r²SCAN+rVV10 run on interstitial H inside the layer in free-standing monolayer 2H-MoSe2 (remark: such values missed their lab check) finished: ε(0/+1) − E_v = 1.05 eV, donor ionization energy (0/+1) = 0.52 eV, vacuum-aligned ε(+1/0) = -4.53 eV, acceptor ionization energy (-1/0) = 1.79 eV, E_c − ε(-1/0) = -0.22 eV, vacuum-aligned ε(0/-1) = -3.79 eV
ωB97M(2)//PBE0-D3(BJ) run on the gas-phase reaction Y(EtCp)3 + H2O → Y(EtCp)2(OH) + EtCpH (remark: not checked against measurements; the saddle lies below the separated products; the barrier from the reactants' complex may be much higher) finished: one-step activation enthalpy at 298 K relative to the separated reactants = 10.3 kJ mol⁻¹
LC-ωPBE-D3(BJ)/SMD//B3LYP-D4 run on the aqueous cleavage of the Si-Si bond of Si(BH3⁻)(SiH3)(OH)-SiH3 (a cluster model of silicon with boron) by HF, 3 further explicit waters, etchant at 1 mol/L, an alternative to the lowest path found, associative path (remark: this method missed its lab check) finished: activation free energy at 25 °C (largest rise from the reactants or any earlier minimum) = 116.6 kJ mol⁻¹
ωB97M-V/SMD//B3LYP-D4 run on third intermediate in the aqueous cleavage of the Si-N bond of Si(NH2)(OH)2-NHSiH3 (a cluster model of silicon nitride) by F⁻, 3 further explicit waters, etchant at 1 mol/L, associative path; at this point: adduct finished: Wiberg bond index of the Si–N bond to the leaving group = 0.30, charge of the central Si in Knizia's intrinsic atomic orbital scheme = 1.82 e, IAO charge on the leaving N = -0.95 e, Si-F WBO (newly formed bond) = 0.49
TASK run on O vacancy near the amorphous HfO2/amorphous In3GaZn2O8 interface, 2.8 Å into the amorphous In3GaZn2O8 from interface 2, at a site bonded to 3 In + 1 Zn (remark: one site in one model; shallow levels aren't counted; a lower structure may be missing) finished: preferred charge state for a Fermi level at the valence band top of amorphous In3GaZn2O8 = 2 e, stable charge state at the CBM of amorphous In3GaZn2O8 = 0.00 e
optB88-vdW//rev-vdW-DF2 run on CuCl* on Al-terminated θ-CuAl2(001) with 5.5 Cl* per nm² already present, 1.46 nm² cell (remark: the same calculation in rev-vdW-DF2 missed its lab check on clean surfaces; the layer rearranges into a higher form than its reference, and a lower one may exist) finished: energy of adsorption (negative = exothermic) = -2.71 eV
rev-vdW-DF2 run on the reaction Ta(CH3O)* → Ta* + CH3O* on Si-terminated TaSi2(10-12) (remark: this method puts whole depositions too far uphill) finished: reaction energy with each species adsorbed separately = 1.05 eV
r²SCAN+rVV10//rev-vdW-DF2 run on CH2NC adsorbed on Ni/Si-terminated NiSi(010) (axes b < a < c) (remark: the same calculation in rev-vdW-DF2 missed its lab check) finished: formation energy relative to CH4(g), NH3(g) and H2(g) = 2.92 eV
HSE06 on r²SCAN geometries run on non-crystalline In–Ga–Zn oxide with [In]:[Ga]:[Zn] = 1:3:2, O atom (bonded to 3 Ga; 3.56 Å from the defect) at an O vacancy holding one H (charge +1; as H on metal; the missing O was bonded to 1 In and 2 Ga; nearest metals Ga at 1.9 Å, Ga at 1.9 Å, In at 2.7 Å, Zn at 3.4 Å and In at 3.5 Å) (remark: such values missed their lab check; a learned potential made the glass) finished: ¹⁷O C_Q = 5.27 MHz
r²SCAN + harmonic transition-state theory run on an O vacancy near the interface of amorphous Al2O3 on amorphous In3GaZn2O8, 2.6 Å into the amorphous In3GaZn2O8 from interface 1, total charge +1, reaction: H in the O vacancy → the vacancy + H on a nearby anion (remark: one path at one site in one model; an end point may not be fully relaxed; may include a change elsewhere in the stack; more than one step, with one saddle converged; only H's modes are counted; no tunnelling; not checked against measurements) finished: deuterium kinetic isotope effect (k_H/k_D) on the forward rate constant at 125 °C = 1.7, deuterium kinetic isotope effect (k_H/k_D) on the forward rate constant at 400 °C = 1.5
DFT (r2SCAN) run on gallium phosphide, tungsten replacing gallium (W_{Ga}), net spin 2 μB at charge +1 and 1 μB at charge 0 (remark: such values missed their lab check) finished: reorganization energy in charge state +1, from the optimized geometry of charge state 0 = 0.08 eV, HR factor, q = +1, starting at the q = 0 geometry = 3.0, effective phonon frequency ħΩ for charge state +1 in the +1/0 configuration coordinate diagram = 23 meV, reorganization energy in charge state 0, from the optimized geometry of charge state +1 = 0.08 eV, HR factor, q = 0, starting at the q = +1 geometry = 3.0, effective phonon frequency ħΩ for charge state 0 in the +1/0 configuration coordinate diagram = 23 meV
PBE0-D3(BJ) run on gas-phase reaction Zn(hfac)2 → Zn(hfac) + hfac, hfac: hexafluoroacetylacetonato (remark: not checked against measurements) finished: reaction enthalpy for bond cleavage at 298 K = 426.9 kJ mol⁻¹, entropy change of the reaction at 298 K and 1 bar = 229 J/(mol K)
r²SCAN + harmonic transition-state theory run on O vacancy near the amorphous Al2O3/amorphous InGaZnO4 interface, 2.0 Å into the amorphous Al2O3 from interface 2, total charge +2, reaction: H in the O vacancy + H on a nearby anion → the vacancy + H2 (remark: one path at one site in one model; may include a change elsewhere in the stack; an end point may not be fully relaxed; the reactants have a lower arrangement; only H's modes are counted, with one too many at the saddle; no tunnelling; not checked against measurements) finished: deuterium kinetic isotope effect (k_H/k_D) on the forward rate constant at 125 °C = 1.4, deuterium kinetic isotope effect (k_H/k_D) on the forward rate constant at 400 °C = 1.1
DFT (r2SCAN) run on non-crystalline In–Ga–Zn oxide with [In]:[Ga]:[Zn] = 4:1:1, O atom (bonded to 3 In; 3.08 Å from the defect) at interstitial H (charge +1; as a hydroxyl; nearest metals In at 2.7 Å, In at 2.8 Å, In at 2.9 Å, In at 3.0 Å and In at 3.1 Å) (remark: such values missed their lab check; a learned potential made the glass; includes a lasting rearrangement of the glass) finished: ¹⁷O C_Q = 4.79 MHz, η_Q = 0.62
hybrid DFT (HSE06) run on 3C-silicon carbide (F-43m, #216), silicon-site vacancy (V_{Si}), in its lowest form at each charge (remark: not checked against measurements) finished: change in defect formation energy at -1.5% volumetric strain under hydrostatic deformation, charge state -1, Fermi level at the VBM = 48 meV, change in defect formation energy at +1.5% volumetric strain under hydrostatic deformation, charge state -1, Fermi level at the VBM = -61 meV, formation energy shift for q = -1 at E_F = E_V under -2% in-plane biaxial strain on (001), energetically preferred orientation = -56 meV, formation energy shift for q = -1 at E_F = E_V under +2% in-plane biaxial strain on (001), energetically preferred orientation = -303 meV, strain-induced shift in formation energy for the lowest-energy defect orientation, uniaxial stress along [110], -1% strain, q = -1, E_F = E_VBM = -53 meV, strain-induced shift in formation energy for the lowest-energy defect orientation, uniaxial stress along [110], +1% strain, q = -1, E_F = E_VBM = -74 meV
ωB97M-V/C-PCM//B3LYP-D4 run on HCl attack on a Ge(OH)3-OSiH3 cluster representing oxidized SiGe with Ge–O bond rupture in aqueous medium, 3 further explicit waters, etchant at 1 mol/L, its parts already together, associative path (remark: this method missed its lab check) finished: activation free energy at 25 °C (largest rise from the reactants or any earlier minimum) = 27.3 kJ mol⁻¹, lg(k/s⁻¹) per bond from Eyring theory at 25 °C and c(preassociated etchant) = 1 mol/L = 8.0